First-principles data

- RbTeSeO6 (Imma, no. 74): r²SCAN D(E) averaged from about 0.4 eV below to about 0.4 eV above E_F 0.085 states/eV per atom